Computed values

Within DFT (PBEsol), a NiSiV(110) slab (F-43m) (3.8 Å slab) is found to have a calculated energy band gap of 0.00 eV.